Formula & Space group & Functional & Remark & ΔH$_f$ [eV atom⁻¹] \\
\hline
IrCuPt$_4$ & I422, No. 97 & LDA & doubtful: it includes the strain energy of another functional's geometry & 0.32 \\
SrCaNCl & R3m & r2SCAN & - & -1.74 \\
Pb$_2$Sn$_2$S$_3$Te & Amm2, No. 38 & rVV10 & - & -0.54 \\
Sc$_2$Pt$_4$Cu$_2$B & I4/mmm, No. 139 & PBEsol & - & -0.72 \\
Ru$_2$Ge & Fm$\bar{3}$m, No. 225 & LDA & - & 0.29 \\
TiTa$_2$Mo$_3$ & P4/mmm, No. 123 & r²SCAN+SOC & - & -0.13 \\
SrCa$_2$N$_2$ & P$\bar{3}$m1, No. 164 & LDA & - & -0.94 \\
CsPd2H & Fd-3m & rSCAN & doubtful: it includes the strain energy of another functional's geometry & -0.18 \\
Ra$_4$S$_3$O & C2/m, No. 12 & r2SCAN & - & -2.22 \\
AuGaSTe & Cc, No. 9 & PBEsol & - & -0.28 \\
NbTiN & P4/nmm, No. 129 & vdW-DF3-opt2 & - & -1.00 \\
W$_7$Ir & C2/m, No. 12 & SevenNet-0 (machine-learned potential) & - & -0.07 \\